DFT results

When AuEu6Pt2 (space group P-31m, #162) is calculated with PET-OMat-S (machine-learned potential), the bulk modulus is 30 GPa.
We ran HSE06 on FeCuSbAsS6 (space group R3) and found that its total magnetic moment per atom is 0.10 μ_B/atom.
We ran PET-OMAD-S (machine-learned potential) on S5Se2TeZn8 (space group P3m1, #156) and found that its frequency of the lowest Γ-point optical mode (negative values denote imaginary frequencies) is 26.19 1/cm.
When Ga2Ru3Ta3 (space group R3m, #160) is calculated with HSE06, the ΔH_f is -0.46 eV/atom.
We ran r²SCAN-L on BaAs3 (space group C2/m) (+2% uniaxial strain along [001], other dimensions held) and found that its density of electronic states g(E) within roughly 0.2 eV on either side of the Fermi level is 0.062 states/eV per atom.
We ran r²SCAN on FeGeMn (space group Pmmn, #59) (6 GPa) and found that its density of electronic states g(E) within roughly 0.2 eV on either side of the Fermi level is 0.383 states/eV per atom, its degree of spin polarisation around E_F is -36.19 % and its largest on-site spin moment is 3.227 μ_B.
We ran TM on Ac2SH4 (space group R-3m) and found that its average volume per atom is 16.2 Å^3/atom.
We ran r²SCAN+rVV10 on Nb2S2Se8Sn3 (space group P3m1, #156) and found that its ΔH_f is -0.64 eV/atom.